monoclinic Ga2O3, Li_Ga–Ca_Ga center, charge 0, spin 1/2, on the Ga site with 4 O at a mean 1.84 Å and the Ga site with 6 O at a mean 2.00 Å, about C1 symmetry, nucleus: Ga with 4 O at 1.79 to 2.00 Å, 2.77 Å from the atom with the most spin | PBEsol on HSE06 geometries (remark: the isotropic part lacks core polarization) | isotropic ⁶⁹Ga hyperfine coupling a: -28.6 MHz | axial ⁶⁹Ga hyperfine coupling b (A∥ = a + 2b): 1.53 MHz
wurtzite GaN in P63mc, Cd on Ga's site next to a vacancy of N, charge +1, spin 1/2, about Cs symmetry, nucleus: Ga with 4 N at 1.93 to 1.99 Å, 5.16 Å from the atom with the most spin | r2SCAN on HSE06 geometries (remark: this charge is never the stable one; rough, as it's sensitive to the k-mesh; the isotropic part lacks core polarization; in a test radical the isotropic part was over 25% off the all-electron value) | isotropic ⁶⁹Ga hyperfine coupling a: 25.3 MHz | axial ⁶⁹Ga hyperfine coupling b (A∥ = a + 2b): 1.61 MHz